| Formula | Space group | Method | Remark | Result |
|---|---|---|---|---|
| BaCaIn2Al2Te8 | P422, no. 89 | PBEsol | doubtful | static dielectric constant ε0 14 |
| RbSnSb | R3m, no. 160 | r2SCAN | - | ΔHf -0.4 eV/atom |